With r²SCAN, we obtain for the (10-15)[1-210] symmetric tilt grain boundary in hcp Ti (remark: this method missed its lab check) an excess energy of the grain boundary per unit area of 0.903 J/m² and an interfacial excess volume per unit area of 0.00 Å.